Task: estimate the r2SCAN+rVV10 result for the band of the O-H stretch of weakly hydrogen-bonded OH bonded to Si (the lower in wavenumber of 2 such; one mode per cell) at the reacting site before the step O-HfCl3* + O → O-HfOCl2* + Cl (earlier: HfCl4 binds at O-H and loses Cl as HCl) on α-cristobalite SiO2(101) with 4.9 single silanols per nm² (1.6 nm² cell) (remark: not checked against measurements).
Answer: IR intensity per cell with the field normal to the surface 15 km/mol

Task: estimate the RPBE result for interstitial N at the asymmetric 52.2° grain boundary (3 -4 0)/(2 -11 10) (Σ75) in bcc Mo (site ranked 133 of 147 from the most stable by a learned potential, 0.67 solute atoms per nm²) (remark: not checked against measurements).
Answer: segregation energy vs. lowest-energy bulk site in Mo (E_seg < 0: bound) -0.06 eV

Q: What does hybrid DFT (HSE06) give for interstitial C near SiO2 on the (0001)/(000-1) faces of 4H-SiC, model 3 (a-SiO2/4H-SiC(000-1) C-face, interface 2, 5.0 Å into the a-SiO2, q = +2: 1 O + 1 Si neighbours, q = -2: 1 O + 2 Si neighbours) (remark: one site in one model; one charge is only metastable; includes a wider rearrangement of the stack; the defect moves or rebonds away from this site; this method missed its lab check; includes rebonding)?
A: The E_opt(-2 → -1) above EV of 4H-SiC is 2.80 eV, the Franck-Condon shift in the final state of the -2 → -1 charge transition is 1.73 eV and the mass-weighted structural difference between the equilibrium geometries in charge states -1 and -2 is 7.7 amu^½ Å.

Q: What does HISS give for an O vacancy with added H near the interface of Hf0.5Zr0.5O2/SiO2 on Si(001) (0.1 Å into the amorphous SiO2 from interface 2, the first interface of SiO2 with Hf0.5Zr0.5O2) (remark: one site in one model; the passivant doesn't stay bonded at the defect; its depth differs with its charge; not checked against measurements)?
A: The E_bind of H (isolated-atom reference, positive = stable against loss of the atom), same charge +2 with and without the atom is 1.10 eV.

Task: estimate the r2SCAN+rVV10 result for the reaction O-H* + (O)2Zr(NEtMe)2* → (O)3Zr(NEtMe)* + HNEtMe (later ligand exchange; following O-H* + Zr(NEtMe)4 → O-Zr(NEtMe)3* + HNEtMe and then O-H* + O-Zr(NEtMe)3* → (O)2Zr(NEtMe)2* + HNEtMe; the grafted Zr is bonded to two O and one OH of the surface) on hydroxylated α-Al2O3(0001) surface with 15.3 nm⁻² of bridging OH (simulation box cross-sectional area: 1.37 nm2).
Answer: TS bond length of the new H-N bond 1.41 Å, saddle-point distance R(O···H) of the bond broken in the reaction 1.15 Å, saddle-point distance R(Zr···N) of the bond broken in the reaction 2.29 Å and lower bound on the imaginary barrier frequency ω‡ 742 1/cm

Q: What does ωB97X-D3(BJ) give for the transition state for conversion of GeH2Cl2 and H2 into GeH3Cl and HCl by homogeneous vapor-phase protonolysis (on the singlet potential energy surface)?
A: The bond-forming H···Cl distance is 1.75 Å and the MBO of the forming H–Cl bond is 0.27.

Q: What does binary-encounter-Bethe (BEB) theory on G0W0 levels//ωB97X-D3(BJ) give for gaseous TiCp(NH2) (name: amido(cyclopentadienyl)titanium) (remark: not checked against measurements)?
A: The maximum of the total ionization cross section σ_ion(E) for electron collisions is 19.8 Å² and the energy of the electron-impact ionisation cross-section maximum is 72 eV.

Q: What does LDA on r2SCAN+rVV10 geometries give for a ferroelectric Pca2_1 Hf0.5Zr0.5O2(001) film sandwiched between Ti-terminated TiN(111) electrodes under short-circuit conditions (film 8 cation planes thick, ordered alloy, rock-salt TiN strained in-plane to the film, abrupt one-domain model, polarization measured against cubic fluorite, Ru-for-metal substitution in the electrode's first plane at the top interface, polarization away from the top interface) (remark: not checked against measurements; the film became distorted at an interface; the reference film became distorted at an interface)?
A: The shift of the top interface's electron barrier from the unmodified interface's is 0.35 eV.

Q: What does r2SCAN+rVV10 give for monolayer 1T-HfS2 (free-standing) containing CO_S (remark: such values missed their lab check)?
A: The ε(−2/−1) − Ev is 1.36 eV, the Ec − ε(−2/−1) is 0.27 eV and the defect level ε(-1/-2) with respect to the vacuum level is -5.35 eV.

Task: estimate the DFT (r2SCAN) result for a defect pair of a carbon-for-nitrogen substitution and a boron-for-silicon substitution in Si2N2O (space group Cmc21, orthorhombic) (lowest formation energy configuration for each q) (remark: not checked against measurements).
Answer: P_min (q = 0), lowest principal value of the elastic dipole tensor Pij (P > 0 for expansion) -24.3 eV, median of the three elastic dipole tensor eigenvalues for the defect with charge 0 (positive when the crystal tends to expand) -5.1 eV and largest eigenvalue of the defect force-dipole tensor at charge 0 (positive when the defect expands the lattice) 3.3 eV

Q: What does DFT (r2SCAN) give for vacancy-mediated migration of gallium in intermetallic Ru2Al3 (space group I4/mmm, tetragonal) (substituting for Ru, as a complex with a vacant Ru site) (remark: this method missed its lab check; an upper bound)?
A: The diffusion activation energy at constant vacancy concentration is 2.95 eV.

Q: What does HSE06 on r2SCAN+rVV10 geometries give for polar orthorhombic (Pca21) Hf0.5Zr0.5O2 with Al on 6.25% of the cation sites and compensating vacancies on 1.56% of the O sites ((001) film at +1% biaxial strain, one quasi-random Hf15Zr15Al2O63 cell, uniform polarization reversal with the polar and spacer layers swapping roles) (remark: not checked against measurements; may be too low, as this method's own top may lie elsewhere)?
A: The energy barrier to polarisation reversal, ΔEb is 11.7 meV per formula unit.